DFT results

At the PBE+D3(BJ) level, tetragonal lithium tetrabromoaluminate (P-4m2) shows a formation energy of -1.18 eV/atom. According to PBE, Ge$_3$C (P$\bar{4}$m2) has a bulk modulus of 90 GPa. At the MACE-MPA-0+D3(BJ) (machine-learned potential) level, Ti$_2$HfPb$_3$O$_9$ (Cmmm) shows a lowest optical phonon at the zone centre (negative if imaginary) of -168.1 cm⁻¹. At the PBEsol level, TaLuO$_4$ (P$\bar{4}$m2) (under 15 GPa) shows a lattice constant a of 3.479 Å, a lattice constant c of 5.129 Å, a density of 11.23 g/cm³, a mean distance to the nearest neighbour of 2.064 Å, a shortest distance from Ta to its first shell of neighbours of 2.006 Å and a longest distance from Ta to its first shell of neighbours of 2.006 Å. Measurements on TaLuO4 (phase not stated) at ambient pressure find a density of 9.75 g/cm³. According to PBEsol, SnPbSSe (Pmm2) (uniaxial strain ∥ [001]: -4.5%) has a longest distance from Se to its first shell of neighbours of 2.974 Å and a mean transverse strain of 1.317 %. At the HSE06 level, LuGdO$_3$ (P3m1) (using the LaLuO$_3$ cell parameters) shows a largest spin moment on one atom of 6.848 μB. At the PET-OMat-S (machine-learned potential) level, NiSe (P42/mmc) (remark: without LO-TO splitting) shows a highest zone-center phonon of 304 cm-1. At the PBEsol level, YLaO$_3$ (P3m1) shows a static dielectric constant of 21.7. Experimentally, YLaO3 (Pnma) has a static permittivity of 29 (film, La2O3 and Y2O3 combined 1:1). At the optB88-vdW level, RuSi$_2$ (Fm$\bar{3}$m) shows a volume of 15.5 Å³/atom. At the PBE level, Rb2LiBiCl6 (P4/mmm) shows a volume of 32.4 Å³/atom. At the EAM (force field) level, L10 FeNi ((100) biaxial strain, ε = -1.5%) shows a lowest optical phonon at the zone centre (negative if imaginary) of 209.9 cm⁻¹. According to PET-MAD-S 1.6 (machine-learned potential), PbZnLu$_6$C$_2$ (P4/mmm) has a formation energy of -0.60 eV/atom.